Calculated properties

1. monoclinic Ag4BrCuI4 in P21: r2SCAN+rVV10 ΔHf -0.25 eV/atom
2. trigonal As4B2O21Si6 in P3: r2SCAN ΔHf -2.37 eV/atom